DFT results

[r²SCAN] CsKScBiSe4 [No. 10]: average distance from the Se site to its 3 nearest neighbors = 2.864 Å